We ran PBE on a two-dimensional crystal of HfPtS₂Te₂ and found that its a is 3.724 Å, its b lattice parameter is 6.270 Å, its mean distance to the closest neighbouring atom is 2.569 Å, its vertical distance between the top and bottom atoms is 3.783 Å, its distance from hafnium to the closest atom in its first coordination shell is 2.544 Å and its longest Hf–X distance (X = first-shell neighbor) is 2.544 Å.
When LaYO₃ (lanthanum yttrium oxide) in P3m1, trigonal (cell parameters taken from LaScO₃) is calculated with SevenNet-l3i5 (machine-learned potential), the lowest zone-centre optic mode frequency (negative when imaginary) is 118.0 cm^-1.